Computed values

Calculations on interstitial O in a non-crystalline In-Ga-Zn mixed oxide (In:Ga:Zn = 3:1:2 by moles of metal) (peroxide dumbbell when relaxed at charge 0, O–In 2.12/2.20 Å at one end, O–Zn 2.03 Å and O–In 2.19/2.27 Å at the other) with r²SCAN (remark: a learned potential made the glass; not checked against measurements, and a related check on crystals missed; the RPA puts such levels lower in energy; one site in one model) yield a transition level below conduction band (0/-2) of 0.68 eV. With HISS, we obtain for N on O's site in amorphous In-Ga-Zn oxide (In:Ga:Zn = 2:3:1) (at an O site originally bonded to Ga at 1.84 Å, Ga at 1.85 Å, In at 2.16 Å) (remark: a learned potential made the glass; not checked against measurements, and a related check on crystals missed; a single hole may be bound too weakly; one site in one model) a transition level below conduction band (+1/0) of 2.49 eV, a transition level below conduction band (0/-1) of 1.18 eV, a transition level above valence band (+1/0) of 1.21 eV and a transition level above valence band (0/-1) of 2.53 eV. Calculations on a peroxo defect of charge +2 arising from hole self-trapping in noncrystalline Ga-Zn oxide (Ga:Zn molar ratio 1:1) (on atoms within a few Å of an O site at the top of the valence band, originally bonded to Zn at 1.86 Å, Ga at 1.97 Å, Zn at 2.01 Å, Zn at 2.01 Å) with HSE06 (remark: a learned potential made the glass; not checked against measurements, and a related check on crystals missed; one site in one model) yield a transition level below conduction band (+2/0) of 1.79 eV and a transition level above valence band (+2/0) of 0.76 eV. Calculations on an O vacancy in amorphous In-Ga-Zn oxide (In:Ga:Zn = 2:1:1) (171-atom sample no. 6) with DD-PBE0 (remark: a learned potential made the glass; not checked against measurements) yield a transition level below conduction band (+2/0, between each charge's most stable site) of 0.00 eV. With HISS, we obtain for a peroxo defect of charge +2 arising from hole self-trapping in noncrystalline In-Zn oxide (In:Zn molar ratio 2:1) (on atoms within a few Å of an O site at the VBM, initially bonded to Zn (1.88 Å), Zn (1.90 Å) and In (2.05 Å)) (remark: a learned potential made the glass; not checked against measurements, and a related check on crystals missed; one site in one model) a transition level below conduction band (+2/0) of 1.53 eV and a transition level above valence band (+2/0) of 1.25 eV. With HISS, we obtain for a defect of charge +2 consisting of holes self-trapped as a peroxide in amorphous InGaZnO4 obtained by cooling at 3 kelvin per picosecond (mean value for sites at the upper edge of the valence band) (remark: a learned potential made the glass; not checked against measurements, and a related check on crystals missed) a transition level below conduction band (+2/0) of 2.13 eV and a transition level above valence band (+2/0) of 1.40 eV. With HSE06 (relaxed in HSE06), we obtain for interstitial O in a non-crystalline In-Ga-Zn mixed oxide (In:Ga:Zn = 3:1:1 by moles of metal) (site forming a peroxide O–O dimer in charge state 0, first O bound to In (2.11 Å) and In (2.11 Å), second to Zn (2.06 Å) and In (2.15 Å)) (remark: a learned potential made the glass; not checked against measurements, and a related check on crystals missed; the RPA puts such levels lower in energy; one site in one model) a transition level below conduction band (0/-2) of 0.83 eV. With r²SCAN, we obtain for interstitial O in a non-crystalline In-Ga-Zn mixed oxide (In:Ga:Zn = 4:1:1 by moles of metal) (peroxide dumbbell when relaxed at charge 0, O–In 2.12/2.29 Å at one end, O–Ga 2.07 Å and O–In 2.17/2.49 Å at the other) (remark: a learned potential made the glass; not checked against measurements, and a related check on crystals missed; a single hole may be bound too weakly; one site in one model; includes a lasting rearrangement of the glass) a transition level below conduction band (-1/-2) of 0.72 eV and a transition level above valence band (-1/-2) of 0.50 eV. Calculations on F on O's site in amorphous In-Ga-Zn oxide (In:Ga:Zn = 1:3:6) (at an O site originally bonded to Ga at 1.82 Å, Zn at 1.87 Å, Zn at 1.94 Å) with DD-PBE0 (remark: a learned potential made the glass; not checked against measurements; one site in one model) yield a transition level below conduction band (+1/-1) of -0.22 eV. Calculations on interstitial O in a non-crystalline In-Ga-Zn mixed oxide (In:Ga:Zn = 5:1:3 by moles of metal) (peroxide-type site, coordination in charge state 0: O_a (Zn 2.03 Å, In 2.18 Å, In 2.65 Å), O_b (In 2.10 Å, In 2.16 Å)) with HSE06 (remark: a learned potential made the glass; not checked against measurements, and a related check on crystals missed; a single hole may be bound too weakly; one site in one model) yield a transition level below conduction band (0/-1) of 0.43 eV, a transition level below conduction band (-1/-2) of 0.87 eV, a transition level above valence band (0/-1) of 1.83 eV and a transition level above valence band (-1/-2) of 1.39 eV. With r²SCAN, we obtain for interstitial O in a non-crystalline In-Ga-Zn mixed oxide (In:Ga:Zn = 1:1:2 by moles of metal) (site relaxing to an O–O peroxide dimer in the 0 charge state, with neighbors Zn at 2.01 Å and In at 2.17 Å on one end, Zn at 1.97 Å and In at 2.29 Å on the other) (remark: a learned potential made the glass; not checked against measurements, and a related check on crystals missed; a single hole may be bound too weakly; one site in one model; includes a lasting rearrangement of the glass) a transition level below conduction band (0/-1) of 0.68 eV, a transition level below conduction band (-1/-2) of 0.88 eV, a transition level above valence band (0/-1) of 0.67 eV and a transition level above valence band (-1/-2) of 0.47 eV. Calculations on O-site N in amorphous In-Zn mixed oxide ([In]:[Zn] = 5:1) (O site, d(O–In) = 2.08, 2.13, 2.17, 2.27 Å in the pristine structure) with r²SCAN (remark: a learned potential made the glass; not checked against measurements, and a related check on crystals missed; the RPA puts such levels lower in energy; one site in one model) yield a transition level below conduction band (+1/-1) of 0.39 eV.